| Crystal | Symmetry | System | measured | Method | Result |
|---|---|---|---|---|---|
| Au3Li | Pm-3m | - | - | PBEsol | electrical resistivity anisotropy ratio (max/min) 1.00; smallest principal value of the phonon-limited resistivity tensor at 300 K 7.75 μΩ cm; ρ(300 K) for 8 nm × 8 nm wire 25.0 μΩ cm; τ_Drude(300 K) 16.8 fs; unscreened plasma energy ħω_p calculated with the PBEsol functional 6.14 eV; Ziman resistivity ρe-ph at T = 77 K 1.56 μΩ cm |
| KCs3HBr5 | P-62m | - | - | HSE06 | calculated Eg^dir 5.67 eV |
| CdSc2S4 | Fd-3m | - | optical gap 2.3 eV (spinel, optical absorption) | HSE06 | calculated Eg^dir 1.97 eV; density ρ 3.51 g/cm3; ΔE vs. competing phases -23 meV per atom |
| SrBr2O4 | Fddd | - | - | HSE06 | calculated electronic band gap 3.27 eV |
| CuBiBaS3 | P21/m | - | - | r2SCAN | ε∞ 7.51; lowest optical phonon frequency 42 cm-1; max. Gamma-point phonon frequency (incl. LO/TO splitting) 286 cm-1; local-mode frequency of copper with the rest of the lattice clamped 102 cm-1 |
| AuPd2Lu | I4/mmm | - | - | r2SCAN | magnetization M 0.00 μB per atom |
| Al2Cu3La | Cmmm | - | - | r2SCAN | heat of formation -0.40 eV/atom |
| HfScC2 | R-3m | pair: Hf Sc | - | a learned potential, in random cells that it relaxed and DFT didn't | energy of atomic ordering from a machine-learning force field (MLFF) 7 meV per atom |